Simulation summary

- ordered BiTe0.5Se0.5 [R-3m, #166], (11-20) surface plane, 7.0 Å slab: PBEsol+D3 computed electronic band gap 0.00 eV
- NbTiN2 [I41/amd, #141], (001) surface plane, 6.5 Å slab: PBE DOS near EF (about ±0.2 eV) 0.565 states/eV per atom
- InSbSTe2 [R3m, #160], point defect Bi_Te (6-fold site), 1 in every 14 substituted: PBE+D3(BJ) (remark: doubtful) computed largest Eg near the Fermi energy 0.276 eV
- Bi2Sb2Te3Se3 [Pm]: PBE+D3(BJ) mixing energy relative to BiSbTe3 and BiSbSe3 in the R3m structure 16.31 meV per atom
- Sn2Ge2Se3Te [Pm], sheet, 2 layers: PBE0@PBE computed minimum direct band gap 1.325 eV
- delafossite CoPdO2 [R-3m, #166], (11-20) surface plane, 8.4 Å slab: PBEsol average nearest-neighbor distance 1.885 angstrom, geometric slab thickness excluding atomic radii 7.002 angstrom, minimum distance between any two atoms 1.825 angstrom
- ordered TiSi0.5Ge1.5 [C2, #5]: PBE DOS near EF (about ±0.2 eV) 0.369 states/eV per atom
- TaHfSe4 [P-6m2], As substituting for Se (next to 3 Hf), 1 in 16: PBE (remark: doubtful: it includes the strain energy of another functional's geometry) substitution energy E_sub 2.14 eV
- Ru2Rh [C2/c], (001) surface, 4.2 Å film: PBEsol workfunction 5.20 eV
- ordered AlSb0.75As0.25 [P-43m, #215]: PBE+D3(BJ) (remark: doubtful: it includes the strain energy of another functional's geometry) mixing energy relative to AlSb and AlAs in the F-43m structure 23.58 meV per atom
- hexagonal diamond (C), (0001) surface plane, film thickness: 6.2 Å, termination: H: PBE+D3(BJ) E_vac − E_VBM 3.56 eV
- InAl2Ga3N6 [Cm]: MACE-MPA-0 (machine-learned potential) G_VRH 97.37 GPa, isotropic Young's modulus in the Voigt–Reuss–Hill (VRH) scheme 243.5 GPa, highest phonon frequency at q = 0 for the cell used in the calculation 740.2 cm⁻¹, mixing energy relative to InGa5N6 and InAl5N6 in the Cm structure -5.008 meV per atom, Poisson's ratio (Hill) 0.250, HV (empirical estimate) 14.70 GPa
- AuCu3-type Bi3La: MACE-MPA-0 (machine-learned potential) E_form -0.57 eV/atom
- Li2AuGa [F-43m], (110) surface, 8.7 Å film: r2SCAN workfunction 3.92 eV
- ordered RbO3I0.5Br0.5 [R3m, #160]: PBEsol+D3(BJ) computed largest Eg near the Fermi energy 3.133 eV, computed HOMO-LUMO gap 3.133 eV
- ordered Ge2Sn0.5Si0.5N4 [P1, #1]: SevenNet-0 (machine-learned potential) G_VRH 78.98 GPa, isotropic Young's modulus in the Voigt–Reuss–Hill (VRH) scheme 205.4 GPa, highest phonon frequency at q = 0 for the cell used in the calculation 855.8 cm⁻¹, mixing energy relative to Ge2SiN4 and Ge2SnN4 in the Cc structure 8.269 meV per atom